Calculated properties

a-HfO2 slab with 6.7 surface OH per nm², HfCl4 adsorbed on a full inhibitor layer of trimethoxy(phenyl)silane (bound by SiPh(OMe)3 + H* → SiC8H11O2* + CH4O; 2.5 per nm²), supercell area of 1.19 nm² by HSE06-D3(BJ)//r2SCAN+rVV10 (remark: not checked against measurements; one patch of a glass that a learned potential made) => molecular adsorption energy (negative if bound) -1.05 eV
O vacancy near the interface of orthorhombic Hf0.5Zr0.5O2(100) on amorphous SiO2, 5.8 Å into the amorphous SiO2 from interface 2, at a site bonded to 2 Si, Fermi level at the VBM of orthorhombic Hf0.5Zr0.5O2, against O2 molecules by DFT-HSE06 (remark: one site in one model; not checked against measurements) => formation energy (charge +2) 2.50 eV, formation energy (charge +1) 3.74 eV, formation energy (charge 0) 4.61 eV
reaction Ir(cyclo[C(CHCH3)CHCHCHCH])(cod)* → Ir(cod)* + cyclo[C(CHCH3)CHCHCHCH]* on Al/Ir-terminated IrAl(110), cod: 1,5-cyclooctadiene by harmonic transition-state theory on optB88-vdW//rev-vdW-DF2 (remark: the same calculation in rev-vdW-DF2 missed its lab check on barriers) => log10 of the forward rate constant in s⁻¹ (200 °C) 12.9, log10 of the forward rate constant in s⁻¹ (300 °C) 13.0, log10 of the forward rate constant in s⁻¹ (400 °C) 13.1, log10 of the backward rate constant in s⁻¹ (300 °C, per site at unit coverages) 3.1
pristine AlN (10-10) facet, surface Al atom (bonded to 3 N, and to Cl of the adsorbate; 0.1 Å below the adsorbate-free surface's top heavy atom; one of 2 alike) beside intact adsorbed SiH2Cl2, surface coverage 1.08 nm⁻² by r2SCAN ΔSCF on r2SCAN+rVV10 geometries (remark: its lab check passed, but had no case like this; at best metastable, as a reacted form is lower) => core-level Al 2p3/2 binding-energy shift (relative to the substrate's own line) 0.74 eV, initial-state part of the Al 2p3/2 shift (relative to the substrate's own line) 0.62 eV, final-state (screening) part of the Al 2p3/2 shift (relative to the substrate's own line) 0.12 eV
zincblende GaAs, vacancy–H complex (Vac_Ga–H_i), charge -1, spin 1/2, about Cs symmetry, nucleus: Ga with 4 As at 2.43 to 2.47 Å, 2.43 Å from the atom with the most spin, mean of 2 alike by PBEsol on HSE06 geometries (remark: probably depends on the cell's size; the isotropic part lacks core polarization) => isotropic ⁶⁹Ga hyperfine coupling a -13.9 MHz, axial ⁶⁹Ga hyperfine coupling b (A∥ = a + 2b) 1.45 MHz
wz-AlN with a cation-site In concentration of 16.7%, (0001) film, -3% epitaxial strain, one Al40In8N48 SQS supercell by HSE06 on r2SCAN+rVV10 geometries (remark: this method missed its lab check) => theoretical band gap (counting any defect levels) 4.28 eV
cubic Laves phase LaIr2, crystal structure from r2SCAN by r2SCAN + SOC + Boltzmann transport with a constant mean free path (remark: the same calculation in r2SCAN missed its lab check) => ordinary weak-field Hall coefficient at 295 K (negative if electron-like) -3.12 ×10⁻¹⁰ m³/C
a-In-Zn-O (cation ratio In:Zn = 1:1), In atom (with a share of the trapped electrons; neighbours O at 2.16, 2.17 and 2.17 Å; nearest metal In at 2.93 Å; 3.91 Å from the defect) at interstitial H (charge -1; as a hydroxyl; nearest metals Zn at 2.5 Å, Zn at 2.5 Å, Zn at 2.6 Å, In at 2.6 Å and In at 2.6 Å) by HSE06 on r2SCAN geometries (remark: such values missed their lab check, which had only other elements; a learned potential made the glass; metals trap two of the electrons, and in HSE06 such forms are almost never as stable as charge +1) => quadrupole coupling C_Q of ¹¹⁵In -361 MHz, field-gradient asymmetry η 0.21
cubic SrTiO3 in Pm-3m, C on Sr's site by DFT-HSE06 => distance from the C atom to its nearest neighbour, O (charge +2) 1.27 Å, displacement of the C atom from the lattice site (charge +2) 1.70 Å
amorphous WO3 with 4.1 OH per nm² (a model of tungsten's native oxide), reaction OH* + H2 → H* + H2O, 1.46 nm² cell by HSE06-D3(BJ)//r2SCAN+rVV10 (remark: not checked against measurements; one patch of a glass that a learned potential made) => reaction energy (from the separated reactants to the separated products) 0.98 eV
the aqueous cleavage of the Si-Cl bond of Si(SiH3)3-Cl (a cluster model of silicon after a halogen's etch) by F⁻, 2 further explicit waters, etchant at 1 mol/L, associative path by ωB97M-V/SMD//B3LYP-D4 (remark: this method missed its lab check; the change with temperature is unreliable; rough, as its top isn't a saddle) => Gibbs energy barrier at 80 °C (largest rise from the reactants or any minimum reached first) 42.2 kJ/mol, log10 of the Eyring rate per bond in s⁻¹ (80 °C, 1 mol/L of etchant) 6.6
the gas-phase dissociation Mg(thd) → Mg + thd, thd: 2,2,6,6-tetramethyl-3,5-heptanedionato by ωB97M-V//ωB97X-D3(BJ) (remark: not checked against measurements) => bond dissociation energy at 0 K 3.17 eV
bare Cu(111) surface, reaction Hf(NO3)4 → HfN4O12* (with its ring open) at a full inhibitor layer of acetylacetone (enol) (bound by Hacac → C5H7O2* + ½ H2; 2.7 per nm²), 1.48 nm² periodic slab, gas held at 10 Pa by transition-state theory on r2SCAN+rVV10 (remark: not checked against measurements; the inhibitors move aside, over an unknown barrier; with estimated vibrations) => Arrhenius activation energy of the reaction from the adsorbed state (250 °C) 0.15 eV, log10 of the prefactor of the reaction from the adsorbed state in s⁻¹ (250 °C) 13.1, log10 of the rate constant of the reaction from the adsorbed state in s⁻¹ (250 °C) 11.7, log10 of the reverse rate constant in s⁻¹ (250 °C) -3.9, log10 of the reaction probability per collision (250 °C) 0.0
perovskite SrTiO3 supercell of 8 formula units with 1 Ti replaced by Ca and 1 O removed, lowest-energy config. found, stress = 0, SG P1, pseudocubic a ≤ b ≤ c, single domain, 0 K, const. strain by DFT-PBEsol (remark: the same calculation in r2SCAN+rVV10 missed its lab check; a very soft mode makes the permittivity uncertain along one axis; the cell is polar, so this may be a frozen ferroelectric's response; omits the quantum motion that keeps real SrTiO3 non-polar) => lowest principal static permittivity 60.6, middle principal static permittivity 72.0, highest principal static permittivity 143
tetragonal WSi2 in I4/mmm, C11b-type, stress-relaxed (110)[1-11] shear, constant hydrostatic P = 4 GPa, stress and strain referenced to the unsheared crystal at P by DFT-r2SCAN => lowest phonon frequency (over a small supercell's wavevectors without the translations, negative if imaginary, at 21% shear strain) 0.58 THz
cyclo[CH(CH2CH3)CH2CH2CH2CH2] adsorbed on Co/Si-terminated CoSi2(110) by rev-vdW-DF2 (remark: this method missed its lab check on binding energies) => harmonic free energy of adsorption at 10 Pa (200 °C) 0.59 eV, harmonic free energy of adsorption at 10 Pa (300 °C) 0.85 eV, harmonic free energy of adsorption at 10 Pa (400 °C) 1.12 eV